{"compound": "Bi1 Mg5 Rh4", "space_group": "No. 123", "method": "DFT-r2SCAN", "D(E) averaged from about 0.4 eV below to about 0.4 eV above EF [states/eV per atom]": 0.462}
{"compound": "O8 Ti3 V1", "space_group": "No. 10", "method": "DFT-PBEsol", "D(E) averaged from about 0.4 eV below to about 0.4 eV above EF [states/eV per atom]": 0.262, "spin polarisation near the Fermi level [%]": 84.38, "largest local magnetic moment (spin contribution) [μ_B]": 0.789}